DFT results

crystal  space group  case  functional  result
SnSi<sub>7</sub>C<sub>8</sub>  Pm  -  DFT (PBEsol)  calculated widest gap near the Fermi level 1.460 eV; calculated gap between filled and empty levels 1.460 eV
PdNiGaAs  Pmn2<sub>1</sub>  -  r2SCAN meta-GGA  lattice constant a 3.479 Å; lattice constant b 5.653 Å; lattice constant c 6.062 Å; density 8.628 g/cm³; mean distance to the nearest neighbour 2.399 Å; shortest distance between two atoms 2.383 Å
SbGaSe<sub>2</sub>Te  R3m  -  PBE+D3(BJ)  lattice constant a 3.932 Å; lattice constant c 28.17 Å; density 6.302 g/cm³; mean distance to the nearest neighbour 2.762 Å; mean spacing of the layers 9.389 Å
In<sub>2</sub>NP(11-20)  P3m1  7.8 Å film  DFT (PBE)  mean distance to the nearest neighbour 2.230 Å; distance between the film's outermost nuclei 6.954 Å; shortest distance between two atoms 2.084 Å